Simulation summary

Compound  Space group  System  Functional  Remark  Result
ordered Ga0.625Al0.375Te0.375Se0.625  P3m1, No. 156  shear strain of +3.6% between the [11-20] and [1-100] directions  r²SCAN+D3(BJ)  -  hole eff. mass (directional harmonic avg.) 0.291 m₀; strain-induced change in total energy 3.700 meV per atom; τ 1.243 GPa
ordered Si0.5Ge1.5N2O  P1, No. 1  (001) biaxial strain, ε = +1.5%  DFT (r2SCAN)  -  cell volume per atom 13.6 Å3/atom
ordered InGaS0.5Te2.5  Cm, No. 8  (100) biaxial strain, ε = +4.5%  mBEEF  -  theoretical Eg 0.40 eV
Ti5Co2  C2/c  -  DFT (PBEsol)  doubtful: the average over energy may be far from the value at the Fermi level itself, and can even change the other way  density of states N(E) averaged over approximately EF ± 0.4 eV 1.101 states/eV per atom